[r2SCAN+D3(BJ)] C₄F₄S₃ [P1̄]: wavenumber of the lowest-lying optical phonon at the Brillouin zone centre (negative if imaginary) = 36.78 1/cm, one-third of the trace of the high-frequency dielectric tensor = 2.910, directionally averaged long-wavelength refractive index = 1.706
[PET-OMat-S (machine-learned potential)] Cr₆FePt₅ [Immm]: wavenumber of the lowest-lying optical phonon at the Brillouin zone centre (negative if imaginary) = 76.86 1/cm
[PET-OMat-S (machine-learned potential)] CsTaCl₃ [P6₃/mmc]: wavenumber of the lowest-lying optical phonon at the Brillouin zone centre (negative if imaginary) = -125.1 1/cm
[PET-OMAD-S (machine-learned potential)] HgGeS [Pmn2₁]: wavenumber of the lowest-lying optical phonon at the Brillouin zone centre (negative if imaginary) = 25.82 1/cm